compound  symmetry  case  theory  remark  defect formation energy [eV]
Ge₃SiTiW  C2  neutral tungsten-site vacancy, 36-atom cell, from the pure elements  PBEsol  -  1.2
CaLa₄Te₅  I4/mmm  neutral lanthanum-site vacancy (site 1 of 2), 50-atom cell, from the pure elements  PBEsol  doubtful  1.8
C₆Nb₄TaTi  P1  neutral carbon-site vacancy (next to 4 Nb and 2 Ta), 36-atom cell, from the pure elements  PBEsol  -  0.2
AsIn₄P₃  P-4m2  neutral phosphorus-site vacancy (site 1 of 2), 32-atom cell, from the pure elements  r2SCAN  doubtful  2.9
Ag₂Al₂La  P4/nmm  neutral silver-site vacancy (5-fold site), 40-atom cell, from the pure elements  r2SCAN  -  1.1
Hf5ZrC4N2  P3m1  neutral C vacancy (site 3 of 4), 48-atom cell, from the pure elements  r2SCAN+SOC  doubtful: it includes the strain energy of another functional's geometry  2.0
Bi₂S₃Sb₂Te₃  C2/m  neutral tellurium-site vacancy (6-fold site), 30-atom cell, from the pure elements  r2SCAN  doubtful: it includes the strain energy of another functional's geometry  1.5
SSe₇TaW₃  Pm  neutral selenium-site vacancy (site 2 of 7), 24-atom cell, from the pure elements  rev-vdW-DF2  doubtful: it includes the strain energy of another functional's geometry  3.0
MgNiY₂  P4/mmm  neutral magnesium antisite on the nickel site, 32-atom cell, from the pure elements  r2SCAN  -  0.8
Bi₂GeTeY₄  P2/m  neutral bismuth antisite on the tellurium site, 32-atom cell, from the pure elements  LDA  doubtful: it includes the strain energy of another functional's geometry  1.2
MgY2HfO6  P21/c  neutral Y vacancy, 40-atom cell, from the pure elements  SevenNet-l3i5 (machine-learned potential)  -  12.2
Br₆Cs₂MnSr  P-3m1  neutral native strontium interstitial, 30-atom cell, from the pure elements  PBEsol  -  0.5
Sc₈Te  P-62m  neutral scandium-site vacancy (13-fold site), 27-atom cell, Te-rich  r2SCAN  -  2.1
Ga4P3As  Pm  neutral As interstitial, 32-atom cell, from the pure elements  r2SCAN  -  4.3
Ba2IrCu  R3m  neutral Cu-on-Ir antisite, 28-atom cell, from the pure elements  LDA  doubtful: it includes the strain energy of another functional's geometry  0.3
Al₄Co₂NiRu  P4/mmm  neutral aluminum-site vacancy, 32-atom cell, from the pure elements  OFR2  doubtful: it includes the strain energy of another functional's geometry  3.6
Ag₂CoSc₆  Amm2  neutral scandium-site vacancy (site 4 of 4), 27-atom cell, from the pure elements  PET-MAD-S 1.6 (machine-learned potential)  -  1.6
MoCu2Al6  P-3m1  neutral Cu-on-Mo antisite, 36-atom cell, from the pure elements  mBEEF  doubtful: it includes the strain energy of another functional's geometry  -0.9
AlGa₂N₂P  P6₃mc  neutral nitrogen-site vacancy (next to 1 Al and 3 Ga), 36-atom cell, from the pure elements  MS0  doubtful: it includes the strain energy of another functional's geometry  3.8
AgS₂Y  Pnma  neutral native yttrium interstitial, 32-atom cell, from the pure elements  r2SCAN  -  -0.3
Ag₃LaPt₂  P6/mmm  neutral lanthanum-site vacancy, 36-atom cell, from the pure elements  HSE06  doubtful: it includes the strain energy of another functional's geometry  5.0
Cs2PdAuO4  Amm2  neutral Pd interstitial, 32-atom cell, from the pure elements  PBEsol  -  0.7
Al₂As₃B  Imm2  neutral native boron interstitial, 30-atom cell, from the pure elements  AM05  doubtful: it includes the strain energy of another functional's geometry  2.2
Ni₂Se₄Zn  I4₁/amd  neutral native zinc interstitial, 28-atom cell, from the pure elements  r2SCAN  doubtful: a label or description may not fit the structure that was computed  0.1
FeIn₅Y  P4/mmm  neutral yttrium antisite on the iron site, 28-atom cell, from the pure elements  r2SCAN  -  0.5
Al₂In₂NP₃  P3m1  neutral indium-site vacancy (next to 3 N and 1 P), 32-atom cell, from the pure elements  rMS-RPBEl  doubtful: it includes the strain energy of another functional's geometry  3.9
Ga₂PdSrZn  I-4m2  neutral palladium-site vacancy, 25-atom cell, from the pure elements  HSE06  doubtful: it includes the strain energy of another functional's geometry  1.8
Nb₂SnTi  P4₂/mmc  neutral tin-site vacancy, 32-atom cell, from the pure elements  PET-MAD-S 1.6 (machine-learned potential)  -  4.2
TiPd4Al3  R-3m  neutral Al vacancy (site 2 of 2), 32-atom cell, from the pure elements  r2SCAN+SOC  doubtful: it includes the strain energy of another functional's geometry  2.1
BeCdHgTe3  Cm  neutral Hg vacancy, 36-atom cell, from the pure elements  r2SCAN  doubtful  1.8
C₆Nb₃Si₂W  P3m1  neutral silicon-site vacancy (site 1 of 2), 36-atom cell, from the pure elements  rev-vdW-DF2  doubtful: it includes the strain energy of another functional's geometry  4.1
laitakarite (Bi₄SSe₂)  -  neutral boron at an interstitial site, 28-atom cell, from the pure elements  MS1  doubtful: it includes the strain energy of another functional's geometry  2.6